Computed values

With PBEsol ΔSCF on r2SCAN+rVV10 geometries, we obtain for a surface Mo atom (bonded to O and 10 Mo, and to C and O of the adsorbate; 1.1 Å below the adsorbate-free surface's top heavy atom; one of 3 alike) beside intact adsorbed tricarbonyl(1,3-cyclohexadiene)ruthenium on p(2×1)-O/Mo(110) (0.5 ML, threefold hollow) (coverage 0.89 per nm²) (remark: its lab check passed, but had no case like this; a bond of the surface opens) a core-level Mo 3d5/2 binding energy (from the Fermi level, calibrated to one measured line) of 228.12 eV and a core-level Mo 3d5/2 binding-energy shift (relative to the substrate's own line) of 0.22 eV.